Calculated properties

r²SCAN gives Ru15Zn2Al (space group C2/m) a bulk elastic modulus of 270 GPa.